Q: What does PW6B95-D3(BJ)//ωB97X-D3(BJ) give for the gas-phase reaction Si(CH3)3(OCH3) + Si(OH)(OSiH3)3 → Si(CH3)3(OSi(OSiH3)3) + CH3OH (second reactant: a molecular model of a lone silanol; surface modeled: silica) (remark: not checked against measurements)?
A: The activation enthalpy at 298 K (from separated reactants, singlet path) is 85.7 kJ/mol.

Q: What does PW6B95-D3(BJ)//ωB97X-D3(BJ) give for the gas-phase protolysis BCl3 + HCOOH → BCl2OCHO + HCl (remark: the same calculation in ωB97M-V missed its lab check on activation energies)?
A: The activation enthalpy at 298 K (from separated reactants, singlet path) is -4.7 kJ/mol.

Q: What does r2SCAN+rVV10//PBE0-D3(BJ) give for the gas-phase reaction cyclo[CH2CHCHCH2CHCHCHCH] → cyclo[CHCHCHCHCHCHCHCH] + H2 (remark: the same calculation in ωB97M-V missed its lab check on main-group barriers)?
A: The activation enthalpy at 298 K (one step) is 263.2 kJ/mol.

Q: What does PBE0-D3(BJ) give for the gas-phase reaction SiMe3(NEt2) + HF → SiMe3F + HNEt2 (remark: not checked against measurements; the barrier from the reactants' complex may be much higher)?
A: The activation enthalpy at 298 K (one step, from separated reactants) is 13.3 kJ/mol and the activation entropy at 298 K and 1 bar (one step, from separated reactants) is -157 J/(mol K).

Task: estimate the ωB97M-V//ωB97X-D3(BJ) result for the gas-phase protolysis TaF5 + CH3CH(CH3)OH → Ta(CH3CH(CH3)O)F4 + HF (remark: this method missed its lab check on activation energies; the saddle lies below the separated products).
Answer: activation enthalpy at 298 K (from separated reactants, singlet path) -19.2 kJ/mol

Q: What does ωB97M-V//ωB97X-D3(BJ) give for the gas-phase protolysis Mo(CH2CHCH2)Cp(CO)2 + N2H4 → Mo(NH2NH)Cp(CO)2 + CH3CHCH2 (remark: this method missed its lab check on activation energies)?
A: The activation enthalpy at 298 K (from separated reactants, singlet path) is 113.8 kJ/mol.

Q: What does CCSD(T)//ωB97X-D3(BJ) give for the gas-phase protolysis Zn(CH3)2 + HCOOH → Zn(HCOO)(CH3) + CH4 (remark: the same calculation in ωB97M-V missed its lab check on activation energies; its basis overbinds saddles with such heavy atoms, so the barrier is probably too low)?
A: The activation enthalpy at 298 K (from separated reactants, singlet path) is 2.8 kJ/mol.

Task: estimate the r2SCAN-D4//ωB97X-D3(BJ) result for vapor-phase BCl3 addition to MoO2Br2 producing MoO(BCl2O)Br2Cl (remark: not checked against measurements).
Answer: activation enthalpy at 298 K (from separated reactants, singlet path) 2.8 kJ/mol

Q: What does ωB97M-V//PBE0-D3(BJ) give for the gas-phase reaction Sn(NEtMe)2 → SnH(NEtMe) + MeN=CHMe (remark: not checked against measurements)?
A: The activation enthalpy at 298 K (one step) is 130.6 kJ/mol, the Gibbs energy of activation at 298 K and 1 bar (one step) is 130 kJ/mol, the Gibbs energy of activation at 500 K and 1 bar (one step) is 129 kJ/mol and the Gibbs energy of activation at 700 K and 1 bar (one step) is 128 kJ/mol.

Task: estimate the r2SCAN-D4//PBE0-D3(BJ) result for the gas-phase reaction Ti(NHMe)(OMe)3 → TiH(OMe)3 + HN=CH2 (remark: not checked against measurements; the saddle lies below the separated products).
Answer: activation enthalpy at 298 K (one step) 186.8 kJ/mol

Q: What does PW6B95-D3(BJ)//ωB97X-D3(BJ) give for the gas-phase reaction RuO4 + Si(OOH)(OSiH3)3 → RuO3(OOSi(OSiH3)3)(OH) (second reactant: a molecular model of a hydroperoxide; surface modeled: silica) (remark: not checked against measurements)?
A: The activation enthalpy at 298 K (from separated reactants, singlet path) is 89.2 kJ/mol.

Task: estimate the ωB97M-V//ωB97X-D3(BJ) result for the reaction of SiF4 with HCl to form SiClF3 and HF in the gas phase (remark: this method missed its lab check on activation energies).
Answer: activation enthalpy at 298 K (from separated reactants, singlet path) 153.0 kJ/mol

Task: estimate the ωB97M-V//PBE0-D3(BJ) result for the gas-phase reaction Ge(OtBu)4 + HF → GeF(OtBu)3 + tBuOH (remark: not checked against measurements; the barrier from the reactants' complex may be much higher).
Answer: activation enthalpy at 298 K (one step, from separated reactants) 37.2 kJ/mol, Gibbs energy of activation at 298 K and 1 bar (one step, from separated reactants) 81 kJ/mol, Gibbs energy of activation at 500 K and 1 bar (one step, from separated reactants) 111 kJ/mol and Gibbs energy of activation at 700 K and 1 bar (one step, from separated reactants) 140 kJ/mol

Q: What does PBE0-D3(BJ)//ωB97X-D3(BJ) give for the abstraction RhCl3(g) + CH3(g) → RhCl2(g) + CH3Cl(g) (remark: the same calculation in ωB97M-V missed its lab check on activation energies; a ground state's spin is unsure)?
A: The activation enthalpy at 298 K (from separated reactants, quartet path) is -67.4 kJ/mol.

Q: What does CCSD(T)//PBE0-D3(BJ) give for the gas-phase reaction Sc(NEtMe)3 → ScH(NEtMe)2 + MeN=CHMe (remark: not checked against measurements; the saddle lies below the separated products)?
A: The activation enthalpy at 298 K (one step) is 91.0 kJ/mol.

Q: What does ωB97M-V//PBE0-D3(BJ) give for the gas-phase reaction Ta(OtBu)5 + H2O → Ta(OH)(OtBu)4 + tBuOH (remark: not checked against measurements; the saddle lies below the separated products; the reactants first form a complex; the barrier from the reactants' complex may be much higher)?
A: The activation enthalpy at 298 K (one step, from separated reactants) is -23.9 kJ/mol, the Gibbs energy of activation at 298 K and 1 bar (one step, from separated reactants) is 27 kJ/mol, the Gibbs energy of activation at 500 K and 1 bar (one step, from separated reactants) is 61 kJ/mol and the Gibbs energy of activation at 700 K and 1 bar (one step, from separated reactants) is 94 kJ/mol.

Q: What does ωB97M-V//PBE0-D3(BJ) give for the gas-phase reaction CdMe2 + HF → CdMeF + CH4 (remark: not checked against measurements; the barrier from the reactants' complex may be much higher)?
A: The activation enthalpy at 298 K (one step, from separated reactants) is 33.8 kJ/mol, the Gibbs energy of activation at 298 K and 1 bar (one step, from separated reactants) is 67 kJ/mol, the Gibbs energy of activation at 500 K and 1 bar (one step, from separated reactants) is 91 kJ/mol and the Gibbs energy of activation at 700 K and 1 bar (one step, from separated reactants) is 115 kJ/mol.

Task: estimate the r2SCAN+rVV10//PBE0-D3(BJ) result for the gas-phase reaction Hacac → CH3CCC(CH3)O + H2O (Hacac: acetylacetone (enol)) (remark: the same calculation in ωB97M-V missed its lab check on main-group barriers).
Answer: activation enthalpy at 298 K (one step) 371.1 kJ/mol

Task: estimate the ωB97M-V//ωB97X-D3(BJ) result for the silylation channel of the gas-phase SiCl4 + Si2H6 reaction leading to SiH3SiCl3 + SiH3Cl (remark: not checked against measurements).
Answer: activation enthalpy at 298 K (from separated reactants, singlet path) 260.0 kJ/mol

Q: What does r2SCAN-D4//ωB97M-V give for the gas-phase reaction SiCl3OH → SiCl2O + HCl (remark: the same calculation in ωB97M-V missed its lab check on main-group barriers; the saddle lies below the separated products)?
A: The activation enthalpy at 298 K (one step) is 240.7 kJ/mol.

Q: What does CCSD(T)//ωB97X-D3(BJ) give for the reaction of Ga(CH3)3 with CH3OH to form Ga(CH3O)(CH3)2 and CH4 in the gas phase (remark: the same calculation in ωB97M-V missed its lab check on activation energies; its basis overbinds saddles with such heavy atoms, so the barrier is probably too low)?
A: The activation enthalpy at 298 K (from separated reactants, singlet path) is 31.2 kJ/mol.

Task: estimate the CCSD(T)//PBE0-D3(BJ) result for the gas-phase reaction AlH2(NiPr2) → AlH2(NHiPr) + propene (remark: not checked against measurements).
Answer: activation enthalpy at 298 K (one step) 294.6 kJ/mol

Task: estimate the ωB97M-V//PBE0-D3(BJ) result for the gas-phase reaction La(OtBu)3 + NH3 → La(NH2)(OtBu)2 + tBuOH (remark: not checked against measurements; the saddle lies below the separated products; the reactants first form a complex; the barrier from the reactants' complex may be much higher).
Answer: activation enthalpy at 298 K (one step, from separated reactants) -8.0 kJ/mol, Gibbs energy of activation at 298 K and 1 bar (one step, from separated reactants) 36 kJ/mol, Gibbs energy of activation at 500 K and 1 bar (one step, from separated reactants) 67 kJ/mol and Gibbs energy of activation at 700 K and 1 bar (one step, from separated reactants) 98 kJ/mol

Task: estimate the PW6B95-D3(BJ)//ωB97X-D3(BJ) result for the silylation channel of the gas-phase SnCl4 + SiH2Cl2 reaction leading to Sn(SiHCl2)Cl3 + HCl (remark: not checked against measurements).
Answer: activation enthalpy at 298 K (from separated reactants, singlet path) 201.7 kJ/mol